Computed values

With r²SCAN, we obtain for Mg-doped InSb (F-43m, 2.3×10²⁰ cm⁻³, 1.56% of In sites substituted) (periodic array of neutral dopants, at the undoped r2SCAN+rVV10 lattice, no spin-orbit coupling) (remark: the same calculation in HSE06 missed its lab check) a theoretical ΔE_g on doping (host-like band edges) of 0.029 eV.

With rev-vdW-DF2, we obtain for an ordered monolayer of the alcohol C10H5F17O (R-OH → RO* + ½ H2, R = 1H,1H,2H,2H-perfluorodecyl) on bare Ag(111) (remark: not checked against measurements; a small difference, which magnifies errors) a reaction energy ΔE_r per molecule inserted into the monolayer (from 2.32 to 2.78 molecules/nm², negative if downhill) of -0.6 eV and a reaction energy ΔE_r per molecule inserted into the monolayer (from 2.78 to 3.47 molecules/nm², negative if downhill) of -0.1 eV.

With r²SCAN, we obtain for the Ia-3 phase of In2O3 in which phosphorus substitutes for 6.25% of the indium atoms (1.9×10²¹ dopants per cm³) (periodic array of neutral dopants, site beside 6 O, at the undoped r2SCAN lattice, site symmetry 2, no spin-orbit coupling) (remark: the same calculation in HSE06 missed its lab check; the host is distorted throughout the cell) a band-filling shift of the absorption edge for as many electrons in the rigid bands of the dopant-free host of 2.334 eV, a m*_e,opt of the undoped host in the RBA at matched carrier density of 0.732 m0 and a bare plasma energy for the same number of electrons in the rigid bands of the undoped host of 2.68 eV.

Calculations on O on N's site next to O on N's site in h-BN (space group P63/mmc) (at the measured lattice, charge 0) with r²SCAN (remark: such values missed their lab check) yield a N 1s E_B(defective) − E_B(pristine) in the initial-state picture for an atom 2.1 Å from the defect centre of 0.01 eV, a N 1s E_B(defective) − E_B(pristine) in the initial-state picture for an atom 2.4 Å from the defect centre of 0.13 eV, a N 1s E_B(defective) − E_B(pristine) in the initial-state picture for an atom 3.0 Å from the defect centre of 0.01 eV, a N 1s E_B(defective) − E_B(pristine) in the initial-state picture for an atom 3.1 Å from the defect centre of 0.26 eV, a N 1s E_B(defective) − E_B(pristine) in the initial-state picture for an atom 3.4 Å from the defect centre of 0.38 eV and a N 1s E_B(defective) − E_B(pristine) in the initial-state picture for an atom 3.5 Å from the defect centre of 0.04 eV.